Computed values

monoclinic ZrO2(-111), hydroxylated (4.5 bridging OH per nm²), reaction C4H12NOSi* + H* → C4H13NOSi at a full inhibitor layer of bis(dimethylamino)dimethylsilane (bound by SiMe2(NMe2)2 + H* → SiC4H12N* + C2H7N; 2.3 per nm²), supercell area of 1.33 nm²
functional: transition-state theory on optB88-vdW//r2SCAN+rVV10
remark: r2SCAN+rVV10 missed its lab check on layers' densities and losses
Arrhenius activation energy of the forward reaction (250 °C): 0.59 eV
log10 of the rate constant of the forward reaction in s⁻¹ (250 °C): 7.1
log10 of the reverse rate constant in s⁻¹ (250 °C): 12.9
Arrhenius activation energy of desorption of the gaseous product (250 °C): 1.75 eV
log10 of the rate constant of desorption of the gaseous product in s⁻¹ (250 °C): 3.5

Al3Sc (Pm-3m, #221), O bound to the Sc vacancy, O coordinated by 3 Al
functional: r2SCAN meta-GGA
remark: rough, from a coarse k-mesh
relaxation volume: 2.8 Å³